{"compound": "As3 Ba3 In1", "space_group": "Pnma", "method": "the study of doping limits (r2SCAN+rVV10, against HSE06's band edges)", "p-type doping limit above the VBM [eV]": 0.01, "EC − EF at the n-type doping limit [eV]": -0.38}
{"compound": "Ca3 Ge3 Zn1", "space_group": "C2/m", "method": "r2SCAN", "ΔHf [eV atom⁻¹]": -0.67}